gaseous C2F5CH2OH, name: 2,2,3,3,3-pentafluoro-1-propanol by ωB97M-V//ωB97X-D3(BJ) -> vertical ionisation energy (VIE) 11.54 eV, adiabatic ionization energy (AIE) 10.82 eV
reaction WOF4(g) + 5 SiH2I2(g) → WSi2(s) + 2 SiF2(g) + SiO(g) + 10 HI(g) by ωB97M(2) with measured sublimation enthalpies and rev-vdW-DF2's formation energy of the solid (remark: the same calculation in ωB97M-V missed its lab check) -> enthalpy change of the reaction at 298 K 6.07 eV
transition state in the aqueous oxidation of the Ge-H bond of Ge(GeH3)3-H (a cluster model of germanium) by H2O2, 3 further explicit waters, etchant at 1 mol/L, one-step oxidation; at this point: Ge-O forms, H-O forms, Ge-H breaks, O-O breaks and 4 H transfers by ωB97M-V/SMD//B3LYP-D4 (remark: probably too high, as this functional overestimates saddles with a long O-O bond) -> Ge–H(leaving group) Wiberg bond index 0.63, central Ge atomic charge (IAO) 0.06 e, q_IAO(leaving H) 0.05 e, Wiberg bond index of the forming Ge–O bond 0.12
dissociation of adsorbed MoOCl into adsorbed MoCl and O on Mo(110) by r2SCAN+rVV10//rev-vdW-DF2 (remark: the same calculation in rev-vdW-DF2 missed its lab check) -> activation energy from the adsorbed reactant 0.54 eV
TaN (P-6m2), WC prototype, [10-10] compression, all other stresses zero by r2SCAN meta-GGA -> change in volume when compressed to 0.8% strain -0.5 %, change in volume when compressed to 2% strain -1.2 %, change in volume when compressed to 4% strain -2.3 %, change in volume when compressed to 6% strain -3.4 %, change in volume when compressed to 8% strain -4.5 %, change in volume when compressed to 10% strain -5.5 %
monoclinic HfO2 (P2_1/c), B atom occupying an O lattice site (B_O), 4e Wyckoff site, 3 Hf + 1 O neighbours, mean distance 2.19 Å, chemical potentials set to the elemental phases by HSE06 hybrid DFT (remark: an unsure finite-size correction; not checked against measurements) -> E_form (EF at midgap) 5.45 eV, favored charge state for the Fermi level at the gap center 5 e, charge-state +5 formation energy (EF at the VB maximum) -8.76 eV
free pair of neutral chlorine and calcium atoms, collision: head-on, energy: CM frame, electronic state: lowest found by scalar-relativistic r2SCAN (remark: not checked against measurements) -> distance of closest approach at 1000 eV 0.4581 Å, distance of closest approach at 3000 eV 0.2972 Å
HNMe2 adsorbed on bare wurtzite ZnO(10-10), adsorbed without dissociation, 0.75/nm² by HSE06-D3//r2SCAN+rVV10 -> binding energy to the surface (negative if bound) -1.69 eV